First-principles data

Formula; Symmetry; Functional; Remark; Mixing enthalpy with respect to Pmm2 CdMg₃SeTe₃ and Pmm2 CdMg₃SeS₃ [meV per atom]
CdMg3SeTeS2; Pmm2; WC; doubtful: it includes the strain energy of another functional's geometry; 33.56